Calculated properties

Y6AsSb5 (space group C2/m), neutral Sb vacancy (VSb) (site 1 of 3), periodic cell with 36 atoms by DFT-r2SCAN → density of states within about 0.4 eV of the Fermi level 0.214 states/eV per atom
Nb2AlC MAX phase (space group P63/mmc), Ag substituting for Al, 1 in 8 by DFT-HSE06 → density of states within about 0.4 eV of the Fermi level 0.332 states/eV per atom
δ-AuSn (space group P63/mmc) by DFT-r2SCAN → lattice constant a 4.360 Å, lattice constant c 5.598 Å; vs lab value: a = 4.32 Å (NiAs type)
HfScMg (space group P4/nmm), (100) face, 9.5 Å thick by DFT-HSE06 → calculated band gap 0.00 eV
In6Co4Ca (space group I-42m), (001) face, 4.8 Å thick by DFT-HSE06 → net moment 0.58 μB/atom
AgYSrSe3 (space group P2_1/m) by WC (remark: doubtful: it includes the strain energy of another functional's geometry) → energy of formation -1.55 eV/atom
GaNi3Pt4 (space group I4/mmm), (100) face, 5.8 Å thick by PBEsol+DMFT → largest lasting moment of a d shell in the paramagnet 0.675 μB, largest instantaneous moment of a d shell 1.070 μB, mass enhancement of the quasiparticles 2.211
SnCd2Se4 (space group I-42m), Au at the Cd position (AuCd), 1/10 substitution by DFT-PBEsol → net spin moment of the cell 1 μB, largest spin moment on one atom 0.184 μB